Simulation summary

tetragonal BaSrSn₂N₄ (I4̄) by DFT-r2SCAN => calculated E_gap 1.7 eV